Computed values

With GGA-PBEsol, we obtain for quartz (SiO2) (No. 154) (biaxial ε_∥ = -0.75%, (11-20) plane) (remark: doubtful) a hole mass (harmonic mean over directions) of 3.185 m_e. Calculations on BaMgTi2O6 (No. 25) with rSCAN (remark: doubtful) yield a hole mass (harmonic mean over directions) of 1.605 m_e. With PBE+D3(BJ), we obtain for SnPtS4 (No. 12) (+2% biaxial strain in (100), no Poisson relaxation) a hole mass (harmonic mean over directions) of 0.617 m_e, an energy relative to the unstrained cell of 9.475 meV/atom and a mean in-plane stress, positive in tension of 3.663 GPa. With TASK, we obtain for WMoSe4 (P-6m2) (+0.8% biaxial strain in the (0001) plane) a hole mass (harmonic mean over directions) of 0.745 m_e. Calculations on Sn2GeSiO8 (No. 6) (+1.5% biaxial strain in (001), no Poisson relaxation) with revTPSS yield a hole mass (harmonic mean over directions) of 1.528 m_e. Calculations on ZrTiO4 (No. 4) (-1.5% axial strain in the [010] direction) with LDA (remark: doubtful) yield a hole mass (harmonic mean over directions) of 1.593 m_e. Calculations on Ba2LaNbO6 (No. 12) (biaxial ε_∥ = -1.2%, (001) plane) with GGA-PBEsol yield a hole mass (harmonic mean over directions) of 2.645 m_e, an energy relative to the unstrained cell of 2.435 meV/atom and a mean in-plane stress, positive in tension of -2.079 GPa. With GGA-PBE, we obtain for vacancy-ordered double perovskite Cs2SnCl6 (remark: doubtful) a hole mass (harmonic mean over directions) of 2.208 m_e. Calculations on In3GaO6 (No. 155) (biaxial ε_∥ = +2.25%, (10-10) plane) with PBE+D3(BJ) (remark: doubtful) yield a hole mass (harmonic mean over directions) of 1.484 m_e. With AM05, we obtain for BaSrZr2O6 (No. 25) (remark: doubtful) a hole mass (harmonic mean over directions) of 1.421 m_e. With GGA-PBEsol, we obtain for MgLa2O4 (No. 139) (biaxial ε_∥ = -0.8%, (001) plane) (remark: doubtful) a hole mass (harmonic mean over directions) of 1.716 m_e. With r²SCAN, we obtain for Zn5S3Se2 (No. 8) a hole mass (harmonic mean over directions) of 0.356 m_e. With r2SCAN+D3(BJ), we obtain for MgZn7O8 (No. 6) (-0.8% axial strain in the [010] direction) a hole mass (harmonic mean over directions) of 0.659 m_e. With GGA-PBE, we obtain for SrIn2P2 (No. 194) a hole mass (harmonic mean over directions) of 0.104 m_e. Calculations on double perovskite MgLa2TiO6 (-1.6% axial strain in the [100] direction) with GGA-PBEsol (remark: doubtful) yield a hole mass (harmonic mean over directions) of 1.422 m_e. With LDA, we obtain for Pb4Se3Te (No. 99) (remark: doubtful: the gap is so narrow that the bands may be inverted) a hole mass (harmonic mean over directions) of 0.380 m_e.